compound & case & method & remark & shortest bond length O-Al [Å] & longest bond length O-Al [Å] & bond length O-O (to the adsorbate) [Å] \\
\hline
non-crystalline Al$_{2}$O$_{3}$ carrying 7.2 fluorine atoms per nm² of surface & surface O atom (bonded to 2 Al, and to O of the adsorbate; 2.0 Å below the adsorbate-free surface's top heavy atom) beside adsorbed atomic O, at a coverage of 0.90/nm² & r2SCAN+rVV10 & one small patch, and a learned potential made the glass; the surface is metastable, as it has a lower form; a bond of the surface opens & 1.82 & 1.84 & 1.48 \\